First-principles data

| compound | system | functional | remark | shift of the vacuum level from the unmodified surface, relative to the potential deep in the slab [eV] |
|---|---|---|---|---|
| silicon (110) surface, fully hydrogen-terminated with one H per top Si atom, after adsorbing 1.6 HF per nm² | cell area 1.25 nm² | rev-vdW-DF2//r2SCAN+rVV10 | a rebuilt layer, which a real surface needn't reach; r2SCAN+rVV10 missed its lab check on level shifts | 0.36 |
| initially clean wurtzite ZnO(10-10) surface after adsorption of 4.5 H atoms per nm² | cell area 1.34 nm² | r2SCAN+rVV10 | - | -0.73 |
| rearranged OH-bearing amorphous Al2O3 slab with 3.6 F atoms per nm² in place of OH | cell area 1.11 nm² | HSE06//r2SCAN+rVV10 | a rebuilt layer, which a real surface needn't reach; one patch of a glass that a learned potential made | 1.26 |
| β-Si3N4(10-10) after exchange of 0.8 N/nm² for F at a F:N ratio of 3:1, starting from the bare surface | cell area 1.32 nm² | HSE06//r2SCAN+rVV10 | a rebuilt layer, which a real surface needn't reach | 0.19 |
| fluorinated monoclinic ZrO2(001), with 7.5 bridging F per nm², after adsorbing 0.9 HF per nm² | 1.07 nm² cell | r2SCAN+rVV10 | - | 0.05 |
| hydroxylated monoclinic HfO2(-111), with 2.3 terminal OH and 2.3 bridging OH per nm², after replacing 3.1 OH per nm² by Cl | 1.31 nm² cell | RPBE//r2SCAN+rVV10 | - | 0.59 |
| F-substituted anatase TiO2(101), with 7.8 O/nm² of the initially bare surface replaced by 2 F per O | cell area 1.16 nm² | r2SCAN+rVV10 | a rebuilt layer, which a real surface needn't reach | 1.84 |
| α-quartz SiO2(0001) with 9.7 geminal silanols per nm², after replacing 3.5 OH per nm² by F | 1.44 nm² cell | rev-vdW-DF2//r2SCAN+rVV10 | - | 0.18 |
| AlN(10-10), with one NH2 on each top Al and one H on each top N, after adsorbing 1.1 HF per nm² | 0.93 nm² cell | rev-vdW-DF2//r2SCAN+rVV10 | - | 0.06 |
| surface of amorphous InGaZnO4, initially clean, with HBr adsorbed at an areal density of 1.7 nm⁻² | cell area 1.16 nm² | rev-vdW-DF2//r2SCAN+rVV10 | a rebuilt layer, which a real surface needn't reach; one patch of a glass that a learned potential made | 0.11 |